Computed values

One impact of a neutral 15 eV He atom on clean W(100) (incident along the normal, on a line that passes 1.81 Å from W at the top and 1.89 Å from W at the top, slab at 0 K) was studied in r2SCAN molecular dynamics (remark: one trajectory, not a mean), where its greatest depth of the He (below the host's highest atom, negative above it) equals 6.79 Å, its closest approach of the projectile to any W atom equals 1.25 Å and its greatest recoil energy of any of the slab's W atoms equals 1.34 eV.